We ran r²SCAN on Rb₁₂IClBr₁₀ in #12 and found that its average volume per atom is 36 Å3/atom.